Computed values

PBEsol run on tetragonal Fe5GaP (space group P4/mmm), nickel replacing iron (NiFe) (12-fold site), substitution level 1/20 finished: substitution energy E_sub = -0.1 eV